1. spinel nickel germanate, under 4 GPa pressure: PBEsol lowest zone-center optical phonon frequency (negative if imaginary) 165.2 1/cm